Calculated properties

| compound | case | method | remark | oxygen-17 quadrupolar coupling C_Q [MHz] |
|---|---|---|---|---|
| a-InGaZnO₄ (low density, 4.75 g/cc) | O atom (bonded to 1 In and 2 Ga at 1.84 to 2.14 Å), defect-free, quenched sample 5 | r2SCAN with semicore states | such values missed their lab check; a learned potential made the glass | 2.85 |